Simulation summary

| Crystal | Space group | Theory | Magnetic moment [μB per atom] |
|---|---|---|---|
| CoNiZn6 | I4/mmm | r²SCAN | 0.0 |
| Mg2VBr6 | C2/m | r²SCAN+U+rVV10 | 0.0 |
| BaCr(PO4)2 | P-3 | r²SCAN+U | 0.2 |
| Ba3CoPu2O9 | P-3m1 | r²SCAN+U | 0.0 |
| gadolinium zirconate (Gd2Zr2O7) | P2_1/c | r²SCAN | 0.0 |
| NbVCrRu | P4mm | r²SCAN | 0.0 |
| Rb3NaMn2Br9 | P-3m1 | r²SCAN+U+rVV10 | 0.6 |
| Ag2PbF6 | P-1 | r²SCAN+rVV10 | 0.0 |
| Li3Mg2USe6 | C2/m | r²SCAN | 0.0 |
| ScMnAu4 | P4/mmm | r²SCAN | 0.0 |
| VPd4Pt4 | I4/mmm | r²SCAN | 0.0 |
| Sc4CoRu | I422 | r²SCAN | 0.0 |